Computed values

CrZn6 (I4/mmm), aluminum-for-zinc substitution (site 1 of 2), 1 in 24; HSEsol; D(E) averaged from about 0.4 eV below to about 0.4 eV above E_F 0.255 states/eV per atom; spin polarization P close to the Fermi level -3.58 %; net spin magnetisation per cell 0.298 μ_B; maximum spin magnetic moment on a single atom 3.314 μ_B
Tl2PdClBr3 (Amm2), (010) surface, 15.2 Å film; PET-OMat-S (machine-learned potential); E_surf 0.12 J/m²
(110) Zr3Ti2Ag surface (P4/mmm), 10.8 Å film; DFT (PBEsol); work function 3.92 eV
(100) TaNbPd surface (P4/nmm), 6.5 Å film; HSEsol+SOC; calculated electronic band gap 0.00 eV
V12Al3Ge (Pmmm), neutral vacant vanadium site (site 3 of 5), 32-atom cell, from the pure elements; hybrid DFT (HSE06) (remark: doubtful: it includes the strain energy of another functional's geometry); E_f 2.74 eV
RuPdP (F-43m); MACE-MPA-0 (machine-learned potential); wavenumber of the lowest-lying optical phonon at the Brillouin zone centre (negative if imaginary) 216.7 cm-1
Cu2NiSiO5 (C2/m); DFT (PBEsol); D(E) averaged from about 0.4 eV below to about 0.4 eV above E_F 0.305 states/eV per atom; spin polarization P close to the Fermi level -12.94 %; maximum spin magnetic moment on a single atom 1.554 μ_B
Ta2Nb3C2N3 (P3m1), neutral C interstitial, 40-atom cell; DFT (r2SCAN); greatest distance moved by any host atom 0.088 angstrom